Calculated properties

r2SCAN meta-GGA predicts that S substituting for Al at the metastable form of the coincidence interface of RuAl(110) with O-terminated α-quartz SiO2(0001) (most stable solute position, Γ = 1/1.26 atoms/nm², 10:6 interface supercell, twisted by 0°, SiO2 lattice strained 1.1% and -1%) (remark: an idealized interface, with no sites tried inside the SiO2; the partner has distorted; the clean interface may be only metastable; may not be fully relaxed; the host has moments that may be an artifact; the interface was relaxed in a higher electronic state) has a shortest S-Ru distance from the solute of 2.26 Å, a shortest S-Al distance from the solute of 2.52 Å, a Bader charge of the S solute of -0.80 e and a Voronoi volume of the S solute of 18.3 Å³.

r2SCAN meta-GGA gives S replacing Al at the coincidence interface between Al3Sc(111) and Ru(0001) (most stable site, one solute atom per 0.87 nm², matched at 3:13 surface cells, rotated by 16.1°, Ru strained by 2.7% and 2.7%) (remark: an idealized interface, with no sites tried inside the Ru; the two sides sheared, so it depends on the coverage) a shortest S-Ru distance from the solute of 2.51 Å, a shortest S-Sc distance from the solute of 2.62 Å, a shortest S-Al distance from the solute of 2.69 Å, a Bader charge of the S solute of -1.49 e and a Voronoi volume of the S solute of 16.2 Å³.